{"compound": "Sc6ZrAs3", "space_group": "P63mc", "method": "PBE", "density ρ [g/cm³]": 4.61, "energy relative to the most stable decomposition products [meV per atom]": 17, "cohesive energy of the solid [eV atom⁻¹]": 4.86, "DOS at E_F [per eV per atom]": 0.67}